First-principles data

## HfGeO₄ (P-4m2, #115)
revTPSS results
remark: doubtful
hole conductivity effective mass (directional harmonic mean): 1.576 m₀

## Li₃Br₂I (I4/mmm, #139)
PBE results
hole conductivity effective mass (directional harmonic mean): 0.723 m₀

## TiSiO₄ (Cmmm, #65)
PW91 results
hole conductivity effective mass (directional harmonic mean): 1.783 m₀

## K4SnO4 (P-1), -1.5% biaxial strain in the (001) plane, other dimensions held
PBEsol results
remark: doubtful
hole conductivity effective mass (directional harmonic mean): 3.760 m₀

## ordered Ga₀.₇₅Al₀.₂₅N (Pm, #6), +2.4% [010] uniaxial strain
PBEsol results
hole conductivity effective mass (directional harmonic mean): 0.562 m₀
total energy per atom referenced to zero strain: 5.603 meV/atom
uniaxial tensile stress (negative in compression): 6.790 GPa

## ZnSnO₃ (R32, #155)
PBEsol+D3 results
hole conductivity effective mass (directional harmonic mean): 1.613 m₀

## La₂ScAlO₆ (P4/mmm, #123)
PBEsol results
hole conductivity effective mass (directional harmonic mean): 0.749 m₀
single-crystal elastic constant C11: 357.4 GPa
single-crystal elastic constant C12: 97.96 GPa
single-crystal elastic constant C13: 100.7 GPa
single-crystal elastic constant C33: 367.8 GPa

## SiAsCl (Ima2, #46)
PBE+D2 results
hole conductivity effective mass (directional harmonic mean): 1.557 m₀

## MoW3S8 (Imm2), -1.6% biaxial strain in the (001) plane
GFN1-xTB (tight binding) results
hole conductivity effective mass (directional harmonic mean): 0.690 m₀
total energy per atom referenced to zero strain: 4.207 meV/atom
mean in-plane stress (negative in compression): -2.576 GPa

## ordered Sc₀.₃₇₅Ga₀.₂₅Al₀.₃₇₅N (Cm, #8)
SCAN results
hole conductivity effective mass (directional harmonic mean): 0.480 m₀

## Na₃PAs₂Br₂ (Fmm2, #42)
r2SCAN+rVV10 results
hole conductivity effective mass (directional harmonic mean): 0.646 m₀

## BaSrHf2O6 (P4/mmm), +0.8% biaxial strain in the (110) plane
PBEsol results
remark: doubtful
hole conductivity effective mass (directional harmonic mean): 1.189 m₀

## Ta₂O₅ (Cmmm, #65), +2% biaxial strain in (100), no Poisson relaxation
PBEsol results
remark: doubtful
hole conductivity effective mass (directional harmonic mean): 2.291 m₀

## ZrHf₂S₆ (P-3m1, #164)
PBE+rVV10L results
hole conductivity effective mass (directional harmonic mean): 0.734 m₀

## orthorhombic La₂TiO₅, -1% [100] uniaxial strain
PBE results
hole conductivity effective mass (directional harmonic mean): 2.487 m₀
total energy per atom referenced to zero strain: 0.611 meV/atom
uniaxial tensile stress (negative in compression): -1.091 GPa

## LiInPI (R3m, #160), under 0.5 GPa pressure
GLLB-SC results
remark: doubtful
hole conductivity effective mass (directional harmonic mean): 0.414 m₀

## TaVO5 (Cmcm), on the lattice of TaNbO5
r2SCAN results
remark: doubtful
hole conductivity effective mass (directional harmonic mean): 1.593 m₀

## LiOH (P4/nmm, #129), (001) in-plane biaxial strain of -2%
r2SCAN+D3(BJ) results
hole conductivity effective mass (directional harmonic mean): 1.814 m₀
total energy per atom referenced to zero strain: 2.412 meV/atom
mean in-plane stress (negative in compression): -1.715 GPa

## MgGeP₂ (Pna2₁, #33)
PBE results
hole conductivity effective mass (directional harmonic mean): 0.343 m₀

## Y₂GaN₃ (Cm, #8)
PBE results
remark: doubtful
hole conductivity effective mass (directional harmonic mean): 2.661 m₀

## tetragonal CaMnO₃
vdW-DF-cx results
remark: doubtful
hole conductivity effective mass (directional harmonic mean): 2.652 m₀

## LiAuCl₂ (P3m1, #156)
PBE results
remark: doubtful
hole conductivity effective mass (directional harmonic mean): 3.390 m₀

## Li₂N₂S₃O₃ (C2, #5)
PBE+D3 results
remark: doubtful
hole conductivity effective mass (directional harmonic mean): 1.942 m₀

## InSc2BN4 (Cm)
RPBE results
hole conductivity effective mass (directional harmonic mean): 1.196 m₀